Crystal, Symmetry, Theory, Frequency-pressure slope of the highest phonon mode [cm-1/GPa], Grüneisen constant of the highest-frequency vibration
La5CuBi3, "P6_3/mcm, No. 193", r2SCAN+rVV10, 2.6, 1.10